Calculated properties

MgTi$_3$O$_4$ (space group R3) by r2SCAN+U (remark: the magnetic order is undecided) -> net moment 0.01 μB/atom
CuHf$_2$O$_5$ (space group Pnma) by DFT-r2SCAN -> net moment 0.00 μB/atom
Y$_2$NF$_3$ (space group P2/c) by DFT-r2SCAN -> net moment 0.00 μB/atom
ZrCoPd$_2$ (space group P3m1) by DFT-r2SCAN (remark: the magnetic order is undecided) -> net moment 0.00 μB/atom
CrIrSi2 (space group Pm-3m) by DFT-r2SCAN -> net moment 0.00 μB/atom
TiTa$_3$N$_6$ (space group Cmcm) by DFT-r2SCAN -> net moment 0.00 μB/atom
BaIn2ZrN4 (space group I-42m) by DFT-r2SCAN -> net moment 0.00 μB/atom
CuCoScF7 (space group P21/c) by r2SCAN+U (remark: the magnetic order is undecided) -> net moment 0.20 μB/atom
indium(II) selenide (space group P4$_2$/m) by r2SCAN+rVV10 -> net moment 0.00 μB/atom
ScFe$_3$Si$_2$ (space group P6/mmm) by DFT-r2SCAN -> net moment 0.00 μB/atom
Co$_3$Pd$_5$ (space group P4/mmm) by DFT-r2SCAN -> net moment 0.95 μB/atom
MgInZrN$_3$ (space group P2$_1$/m) by DFT-r2SCAN -> net moment 0.00 μB/atom
Ti4MoAl (space group P3m1) by DFT-PBEsol -> net moment 0.00 μB/atom
Sb$_2$SiSe$_7$ (space group P2$_1$) by DFT-r2SCAN -> net moment 0.00 μB/atom
Sr$_4$Mn$_2$NCl$_9$ (space group P$\bar{4}$2$_1$m) by r2SCAN+U+rVV10 -> net moment 0.00 μB/atom
SrY$_2$NiO$_5$ (space group P4/mbm) by r2SCAN+U -> net moment 0.00 μB/atom